First-principles data

rev-vdW-DF2//r2SCAN+rVV10 run on α-cristobalite SiO₂(101) surface with 4.9 NH₂ groups per nm², etch step (*O)3Si(NH2) + HCl(g) → (*O)2SiCl(NH2) + *OH (HCl breaking the Si-O back bond), 1.63 nm² slab model (remark: r2SCAN+rVV10 missed its lab check on barriers; a higher saddle may lie on the way; a proton is already shared or passed in the adsorbed state; the surface is metastable, as it has a lower form) finished: activation energy from the adsorbed state = 1.75 eV